Computed values

Within PBEsol on HSE06 geometries, substitutional Y on the Ge site (YGe) in rutile germanium oxide (P4_2/mnm) (charge +1, spin 1, about C2v symmetry, nucleus: Ge with 6 O at 1.79 to 1.94 Å, 1.94 Å from the atom with the most spin, mean of 2 alike) (remark: not a gapped ground state in this method) is found to have a germanium-73 quadrupole coupling constant (QCC) of 23.0 MHz and a net unpaired spin inside the atomic Voronoi polyhedron of -0.006 electrons.